{"formula": "CdSiP2", "sg": "Pna21", "xc": "r2SCAN meta-GGA", "net magnetic moment [μB/atom]": 0.0}
{"formula": "CsRbW2O6F2", "sg": "P1, triclinic", "xc": "r2SCAN meta-GGA", "density [g/cm³]": 6.20, "cohesive energy [eV/atom]": 5.61}
{"formula": "TlPbSeCl", "sg": "P4/nmm", "xc": "r2SCAN+rVV10", "density [g/cm³]": 7.20, "cohesive energy [eV/atom]": 3.28}
{"formula": "NiPdAs4", "sg": "P21/c, monoclinic", "xc": "r2SCAN+rVV10, from the Fermi surface", "mean plasma frequency [eV]": 2.20}